Calculated properties

Al2AsP in P4/mmm, no. 123 | rSCAN (remark: doubtful: the cell and its end members may not have kept one structure) | energy of mixing from AlAs and AlP in the Fm-3m structure 18.68 meV/atom